Calculated properties

- Nb5UB4 [P4/m, no. 83]: GGA-PBE ρ 9.37 g cm⁻³, energy above the convex hull of competing phases 255 meV per atom, crystal binding energy relative to isolated atoms 7.02 eV per atom, N(EF) 0.64 per eV per atom
- Mn4NaO8 [P2, no. 3]: r²SCAN+U ρ 4.51 g cm⁻³, energy above the convex hull of competing phases 19 meV per atom
- Ag3Li4Ge [Pmmn, no. 59]: r²SCAN ρ 5.67 g cm⁻³, energy above the convex hull of competing phases 54 meV per atom, crystal binding energy relative to isolated atoms 2.54 eV per atom, N(EF) 0.27 per eV per atom
- AuCo2Nb [Fm-3m, no. 225]: r²SCAN+rVV10 ρ 12.08 g cm⁻³, energy above the convex hull of competing phases 42 meV per atom, crystal binding energy relative to isolated atoms 5.20 eV per atom, N(EF) 0.45 per eV per atom
- Ni4MgLaB4 [C2, no. 5]: r²SCAN ρ 6.05 g cm⁻³, energy above the convex hull of competing phases 97 meV per atom, crystal binding energy relative to isolated atoms 5.26 eV per atom, N(EF) 0.35 per eV per atom
- BePtPd [Cmcm, no. 63]: r²SCAN ρ 13.61 g cm⁻³, crystal binding energy relative to isolated atoms 5.04 eV per atom, N(EF) 0.567 per eV per atom
- lithium cadmium borate (LiCdBO3) [P-1, no. 2]: GGA-PBE ρ 4.29 g cm⁻³, energy above the convex hull of competing phases -33 meV per atom, crystal binding energy relative to isolated atoms 4.96 eV per atom; vs observed: density 4.5 g/cm³ (α, triclinic)
- LaNF [C2/m, no. 12]: r²SCAN+rVV10 ρ 6.32 g cm⁻³, crystal binding energy relative to isolated atoms 6.07 eV per atom
- UFe2SiC [Cmcm]: r²SCAN ρ 9.50 g cm⁻³, energy above the convex hull of competing phases -16 meV per atom, crystal binding energy relative to isolated atoms 5.72 eV per atom, N(EF) 0.66 per eV per atom
- OsMgBa2O6 [Fm-3m, no. 225]: r²SCAN ρ 7.39 g cm⁻³, crystal binding energy relative to isolated atoms 5.54 eV per atom, N(EF) 0.48 per eV per atom
- Lu2YbTe4 [C2/m, no. 12]: r²SCAN+rVV10 ρ 7.60 g cm⁻³, energy above the convex hull of competing phases -2 meV per atom, crystal binding energy relative to isolated atoms 4.70 eV per atom, N(EF) 0.34 per eV per atom
- RhFeF8 [C2/m, no. 12]: r²SCAN+U ρ 4.01 g cm⁻³, energy above the convex hull of competing phases 80 meV per atom
- CaICl [P-3m1]: r²SCAN+rVV10 ρ 3.35 g cm⁻³, crystal binding energy relative to isolated atoms 3.95 eV per atom
- IrSbS [Pca21, no. 29]: vdW-DF3-opt2 ρ 10.24 g cm⁻³, energy above the convex hull of competing phases -96 meV per atom; vs observed: IrSbS (tolovkite, P213): density 10.5 g/cm³
- Cs2CuMnS4 [I-4]: GGA-PBE ρ 3.78 g cm⁻³, energy above the convex hull of competing phases 44 meV per atom, crystal binding energy relative to isolated atoms 3.39 eV per atom
- FeS [P321]: r²SCAN ρ 4.87 g cm⁻³, energy above the convex hull of competing phases 59 meV per atom, crystal binding energy relative to isolated atoms 4.30 eV per atom; vs observed: FeS (phase not stated): density 4.6 g/cm³ (293 K), cohesive energy 792 kJ/mol (heats of formation)
- RhMgCaH5 [P42mc, no. 105]: r²SCAN ρ 3.41 g cm⁻³, energy above the convex hull of competing phases 31 meV per atom, crystal binding energy relative to isolated atoms 3.12 eV per atom
- NaBeP [F-43m]: LAK ρ 2.36 g cm⁻³, energy above the convex hull of competing phases 398 meV per atom
- CoTa4Si [P4/mcc, no. 124]: r²SCAN ρ 14.22 g cm⁻³, energy above the convex hull of competing phases 25 meV per atom, crystal binding energy relative to isolated atoms 7.28 eV per atom, N(EF) 0.71 per eV per atom
- AlLi2 [F-43m, no. 216]: r²SCAN ρ 1.25 g cm⁻³, energy above the convex hull of competing phases 248 meV per atom, crystal binding energy relative to isolated atoms 2.17 eV per atom, N(EF) 0.56 per eV per atom
- CuSrNaC4 [R3m, no. 160]: r²SCAN ρ 2.60 g cm⁻³, energy above the convex hull of competing phases 272 meV per atom, crystal binding energy relative to isolated atoms 5.12 eV per atom
- InCa2 [Pnma, no. 62]: r²SCAN ρ 3.36 g cm⁻³, energy above the convex hull of competing phases -2 meV per atom, crystal binding energy relative to isolated atoms 2.66 eV per atom, N(EF) 0.65 per eV per atom
- CuLaSe2 [P21/c, no. 14]: r²SCAN ρ 6.42 g cm⁻³, energy above the convex hull of competing phases -17 meV per atom, crystal binding energy relative to isolated atoms 4.77 eV per atom; vs observed: density 6.65 g/cm³ (monoclinic, X-ray)
- PbNa2Cl4 [I4/mmm, no. 139]: r²SCAN ρ 3.46 g cm⁻³, energy above the convex hull of competing phases 43 meV per atom, crystal binding energy relative to isolated atoms 3.21 eV per atom